Calculated properties

crystal, space group, method, length of lattice vector a [Å], length of lattice vector c [Å], measured
ADP (H₆PNO₄), I-42d, DFT-r2SCAN, 7.343, 7.618, "a = 7.51, c = 7.564 Å (tetragonal KDP type, 298 K)"